According to r2SCAN, the (10-2) surface of LiNd2RuO6 (space group P21/c) has a surface energy of 1.15 J/m2.

At the r2SCAN level, Li12PtPa3Se16 (space group C2) (remark: the magnetic order is undecided) shows a net moment of 0.03 μB/atom.

According to r2SCAN, rock-salt lead selenide (space group Fm-3m) has a density of 8.06 g/cm³, an energy above competing phases of -370 meV/atom and a cohesive energy of 3.35 eV/atom. In experiments on it, the density is 8.15 g/cm³ (cubic) and the cohesive energy is 523 kJ/mol (heats of formation).

At the r2SCAN level, the (001) surface of Sr16Si7O29(NO3) (space group P1) (remark: perhaps lowered by a distortion) shows a surface energy of 0.96 J/m2.

At the r2SCAN+rVV10 level, La4Bi3Br (space group I4/mmm) shows a density of 7.55 g/cm³, an energy above competing phases of 27 meV/atom, a cohesive energy of 4.63 eV/atom and a states at Fermi level of 0.45 per eV per atom.

At the r2SCAN level, the (20-21) surface of BaAu5 (space group P6/mmm) shows a surface energy of 0.71 J/m2.

At the r2SCAN level, Ir3Hf2Ca (space group P4/mmm) shows a shear modulus of 57 GPa.

According to r2SCAN, Ta8Ga7MnF48 (space group P1) has an energy of formation of -3.06 eV/atom.